Q: What does optB88-vdW give for W3Ir (Pm-3n)?
A: The K0 is 318 GPa.

Q: What does HSE06 give for VMo3 (Immm)?
A: The K0 is 272 GPa.